- SrPd2AsP (space group I4mm): PET-MAD-S 1.6 (machine-learned potential) polycrystalline shear modulus in the Voigt-Reuss-Hill approximation 39.21 GPa, Young's modulus (Voigt–Reuss–Hill average) 101.8 GPa, elastic stiffness constant C11 138.8 GPa, elastic stiffness constant C12 40.70 GPa, elastic stiffness constant C13 65.65 GPa, elastic stiffness constant C33 135.6 GPa